Computed values

In2GaAsS3 (#156) | DFT-r2SCAN | calculated Kane energy EP of the lowest direct interband transition: 1.87 eV
Ba2CuWO6 (#139) | r2SCAN+U | calculated Kane energy EP of the lowest direct interband transition: 0.00 eV | calculated absorption onset relative to the band gap: 0.15 eV | double refraction for 589 nm light: 0.454 | index of refraction at 589 nm: 2.60
Cu2CdSiTeSe3 (Cm) | r2SCAN+rVV10 | calculated Kane energy EP of the lowest direct interband transition: 3.28 eV
Na2MgSnS4 (#10) | r2SCAN+rVV10 | calculated Kane energy EP of the lowest direct interband transition: 0.54 eV
Cd2AsI (P-4m2) | r2SCAN+rVV10 | calculated Kane energy EP of the lowest direct interband transition: 10.36 eV
Al2Te3 (#44) | r2SCAN+rVV10 | calculated Kane energy EP of the lowest direct interband transition: 0.01 eV
orthorhombic SrCuO2 | r2SCAN+U | calculated Kane energy EP of the lowest direct interband transition: 0.00 eV | calculated absorption onset relative to the band gap: 0.06 eV | double refraction for 589 nm light: 1.309 | index of refraction at 589 nm: 2.68
GeS2 (#137) | r2SCAN+D4 | calculated Kane energy EP of the lowest direct interband transition: 1.40 eV
Pb6Lu2O9 (#66) | DFT-r2SCAN | calculated Kane energy EP of the lowest direct interband transition: 0.56 eV
patronite VS4 | r2SCAN+rVV10 | calculated Kane energy EP of the lowest direct interband transition: 0.01 eV
orthorhombic LaTiO3 | r2SCAN+U | calculated Kane energy EP of the lowest direct interband transition: 0.00 eV | calculated absorption onset relative to the band gap: 0.27 eV | double refraction for 589 nm light: 0.882 | index of refraction at 589 nm: 2.09
KNaAuSb (Pmmn) | r2SCAN+rVV10 | calculated Kane energy EP of the lowest direct interband transition: 0.02 eV
Tl3MoF6 (#14), gap: HSE06, wavelength: 215, thickness: 500 | r2SCAN+U | calculated Kane energy EP of the lowest direct interband transition: 0.07 eV
AlSbO4 (P-421m), gap: G0W0, wavelength: 589, thickness: 500 | DFT-r2SCAN | calculated Kane energy EP of the lowest direct interband transition: 0.00 eV
GaAlTe5 (#82) | r2SCAN+rVV10 | calculated Kane energy EP of the lowest direct interband transition: 1.25 eV
TiO2 (#60) | DFT-r2SCAN | calculated Kane energy EP of the lowest direct interband transition: 0.01 eV